Fe3MnTa4 (space group P4/mmm, #123) / DFT (r2SCAN) / magnetic moment per atom 0.37 μB per atom
Fe2Ga5Cl9 (space group I4mm) / r2SCAN+rVV10 / magnetic moment per atom 0.00 μB per atom
CdHgO2 (space group C2/m, #12) / HSE06+D3 / magnetic moment per atom 0.00 μB per atom
CuLaSeTe (space group P21/c, #14) / DFT-PBE / magnetic moment per atom 0.00 μB per atom
VP4 (space group C2/c) / r2SCAN+rVV10 / magnetic moment per atom 0.00 μB per atom
Cu10Na4S9 (space group P3m1, #156) / DFT (r2SCAN) (remark: the magnetic order is undecided) / magnetic moment per atom 0.00 μB per atom
Cl2H2P (space group P1, #1) / r2SCAN+D4 / magnetic moment per atom 0.00 μB per atom
rubidium metaarsenite (space group Ibam, #72) / r2SCAN+rVV10 / magnetic moment per atom 0.00 μB per atom
LaPt2 (space group Cmmm, #65) / DFT-PBE / magnetic moment per atom 0.00 μB per atom
CsInSrTe3 (space group Cmcm, #63) / DFT-PBE / magnetic moment per atom 0.00 μB per atom
Sc2OsSi (space group Fm-3m) / DFT-PBE / magnetic moment per atom 0.00 μB per atom
AlCuPt2 (space group Fm-3m, #225) / DFT (r2SCAN) / magnetic moment per atom 0.00 μB per atom
Ga2S11Sn5 (space group P-3m1, #164) / DFT (r2SCAN) / magnetic moment per atom 0.00 μB per atom
O2Sm2Te (space group I4/mmm, #139) / DFT-PBE (remark: 4f moments left out) / magnetic moment per atom 0.00 μB per atom
NiSbU (space group F-43m, #216) / DFT-PBE / magnetic moment per atom 0.00 μB per atom
Ba4Nb2O9 (space group P-3m1, #164) / hybrid DFT (HSE06) / magnetic moment per atom 0.00 μB per atom